Simulation summary

According to GFN1-xTB (tight binding), Al6P2As3Sb (Cm, monoclinic) ([001] axis strained by +1.6%, remaining dimensions unchanged) has a lowest optical phonon frequency at Γ (imaginary shown as negative) of 50.24 1/cm.

At the PET-OMAD-S (machine-learned potential) level, SnZn6SeTe6 (Cm) shows a lowest optical phonon frequency at Γ (imaginary shown as negative) of -47.43 1/cm.

According to PET-OMat-S (machine-learned potential), Ga2AlSb2As (P3m1, trigonal) has a lowest optical phonon frequency at Γ (imaginary shown as negative) of 41.15 1/cm.

According to GFN1-xTB (tight binding), 4H-Ge (P63/mmc) (+2.4% biaxial strain in the (0001) plane, other dimensions held) has a lowest optical phonon frequency at Γ (imaginary shown as negative) of 42.72 1/cm.

At the PET-OMAD-S (machine-learned potential) level, Cd3PAs (Pmm2, orthorhombic) shows a lowest optical phonon frequency at Γ (imaginary shown as negative) of 25.10 1/cm.

At the MACE-MPA-0+D3(BJ) (machine-learned potential) level, Al2AsSb (R3m) (+2.4% biaxial strain in the (10-10) plane) shows a lowest optical phonon frequency at Γ (imaginary shown as negative) of 61.31 1/cm.

According to DFT (PBE), SrBaHf2O6 (P4/mmm) (+0.8% biaxial strain in the (110) plane) has a lowest optical phonon frequency at Γ (imaginary shown as negative) of 26.87 1/cm.

At the MACE-MPA-0 (machine-learned potential) level, RhRuZn2 (Fm-3m) shows a lowest optical phonon frequency at Γ (imaginary shown as negative) of 111.3 1/cm.

At the PET-MAD-S 1.6 (machine-learned potential) level, SrHfSb6 (Cm) shows a lowest optical phonon frequency at Γ (imaginary shown as negative) of 24.05 1/cm.

At the PET-OMat-S (machine-learned potential) level, BaSrIn4P4 (P-3m1, trigonal) shows a lowest optical phonon frequency at Γ (imaginary shown as negative) of 38.47 1/cm.

According to DFT (PBE), a sheet of VSe2 has a lowest optical phonon frequency at Γ (imaginary shown as negative) of 118.5 1/cm.

According to rigid-ion Morse (force field), cubic SrTiO3 ((001) biaxial strain, ε∥ = +4.5%, ε⊥ = 0) has a lowest optical phonon frequency at Γ (imaginary shown as negative) of 131.2 1/cm.

At the DFT (PBE) level, BaMg2Bi2 (P-3m1, trigonal) (+3% (0001) biaxial strain) shows a lowest optical phonon frequency at Γ (imaginary shown as negative) of 47.11 1/cm.

According to MACE-MPA-0 (machine-learned potential), ScTaO4 (Pnc2, orthorhombic) (+0.8% [001] uniaxial strain) has a lowest optical phonon frequency at Γ (imaginary shown as negative) of 122.9 1/cm.

At the PET-OMat-S (machine-learned potential) level, LaPtSb (F-43m, cubic) shows a lowest optical phonon frequency at Γ (imaginary shown as negative) of 83.57 1/cm.

According to DFT-LDA, ordered Sn0.5Si0.5O2 (Cmmm, orthorhombic) (-1.6% (100) biaxial strain) has a lowest optical phonon frequency at Γ (imaginary shown as negative) of 123.7 1/cm and an orientationally averaged electronic relative permittivity εr,∞ of 3.954.

At the DFT (PBEsol) level, Ba2ZrTiO6 (P4mm) (started as P4mm) shows a lowest optical phonon frequency at Γ (imaginary shown as negative) of 90.02 1/cm, an orientationally averaged electronic relative permittivity εr,∞ of 5.364, an orientationally averaged refractive index in the long-wavelength limit of 2.316 and a birefringence n∥ − n⊥ relative to the optic axis of -0.089.

At the optB88-vdW level, HfSSe (P3m1, trigonal) (2 GPa) shows a lowest optical phonon frequency at Γ (imaginary shown as negative) of 114.8 1/cm.

At the DFT (PBEsol) level, CoAgAl2 (P4/mmm, tetragonal) ((001) biaxial strain, ε∥ = -3.6%, ε⊥ = 0) shows a lowest optical phonon frequency at Γ (imaginary shown as negative) of 107.3 1/cm.

At the r2SCAN meta-GGA level, Heusler Ni2MnIn shows a lowest optical phonon frequency at Γ (imaginary shown as negative) of 161.9 1/cm.

According to PET-OMat-S (machine-learned potential), FeIr3Ni2 (P3m1, trigonal) has a lowest optical phonon frequency at Γ (imaginary shown as negative) of 59.65 1/cm.

According to EAM (force field), PtAgCu2 (R-3m, rhombohedral) has a lowest optical phonon frequency at Γ (imaginary shown as negative) of 50.77 1/cm.

According to SevenNet-0 (machine-learned potential), Nb3Al3C5 (P63/mmc, hexagonal) has a lowest optical phonon frequency at Γ (imaginary shown as negative) of 41.11 1/cm.

According to DFT (PBEsol), a sheet of WSSe has a lowest optical phonon frequency at Γ (imaginary shown as negative) of 112.9 1/cm.